Calculated properties

formula	case	theory	remark	Bader atomic charge q(Ru) in the electronic ground state [e]	final-state Bader charge of Ru, including the core-hole charge [e]
bare RuAl (110) substrate	surface Ru atom (bonded to 6 Al and 4 Ru, and to 2 C of the adsorbate; 0.2 Å above the adsorbate-free surface's top heavy atom) beside intact adsorbed NiCp2, coverage 1.00 per nm²	r²SCAN on r²SCAN+rVV10 geometries	partly dissociated, with a bond stretched by over 18%	-1.27	-1.20
(2×2)-O/Ru(0001) (0.25 ML, hcp hollow)	surface Ru atom (bonded to H, O and 9 Ru; 1.1 Å below the adsorbate-free surface's top heavy atom; one of 2 alike) beside reacted SiH3(NiPr2) (split into C6H14NSi (on O and Ru) and 3 × H (on Ru)), coverage 0.99 per nm²	r²SCAN on r²SCAN+rVV10 geometries	other products may be lower	0.27	-0.05